DFT results

A primary knock-on oxygen atom in SiO₂ (α-quartz structure, bonded to 2 Si, 180-atom cell at 0 K) was studied in r2SCAN molecular dynamics (remark: this method missed its lab check in oxides), where its mean threshold displacement energy for any lasting damage, over 6 random directions equals 20.2 eV, its lowest threshold displacement energy for any lasting damage, of 12 directions tried equals 12.5 eV, its ⟨Ed⟩ (Frenkel pair, not necessarily of the recoiling atom), 6 random directions equals 21.3 eV and its lowest TDE for a Frenkel defect, not necessarily of the recoiling atom, of 12 directions sampled equals 12.5 eV. A recoiling B atom in BN (hexagonal BN structure, bonded to 3 N, 192-atom cell at 0 K, at r2SCAN+rVV10's lattice) was studied in r2SCAN molecular dynamics (remark: not checked against measurements), where its mean threshold displacement energy for any lasting damage, over 6 random directions equals 38.6 eV, its lowest threshold displacement energy for any lasting damage, of 10 directions tried equals 23.7 eV, its ⟨Ed⟩ (Frenkel pair, not necessarily of the recoiling atom), 6 random directions equals 38.6 eV and its lowest TDE for a Frenkel defect, not necessarily of the recoiling atom, of 10 directions sampled equals 23.7 eV.